DFT results

According to GGA-PBEsol, Cs4 H4 S1 Se2 Te1 (Cm, no. 8) (remark: doubtful: the cell and its end members may not have kept one structure) has a mixing enthalpy with respect to P1 Cs₂H₂SSe and P1 Cs₂H₂TeSe of 0.969 meV/atom.